First-principles data

PtS6Zr2 [P-31m, #162], ε_biax = +1% in the (0001) plane; rev-vdW-DF2; E_onset (α = 10 μm⁻¹): 1.425 eV; reflectivity R(λ = 589 nm): 39.62 %; RI at 589 nm: 3.417; extinction coefficient k at 589 nm: 1.768; RI at 193 nm: 1.860; extinction coefficient k at 193 nm: 1.574
Co3CuNi4 [Cm, #8], ε_biax = -3% in the (001) plane; DFT (PBEsol); magnetic moment per atom: 0.90 μB/atom